First-principles data

formula & case & theory & remark & relaxation volume (charge -1, Fermi level at the valence band top) [Å³] & relaxation volume (charge -1, Fermi level at the conduction band bottom) [Å³] & slope of the formation energy with tensile biaxial strain in the (001) plane (charge -1, Fermi level at the valence band top) [meV/%] & slope of the formation energy with tensile strain under uniaxial stress along [100] (charge -1, Fermi level at the valence band top) [meV/%] \\
\hline
sapphire (alumina) & complex formed by interstitial H and Ga at the Al position (H_i–Ga_Al), ground-state configuration in each charge state & r²SCAN & not checked against measurements & 7.9 & 0.0 & -432 & -152 \\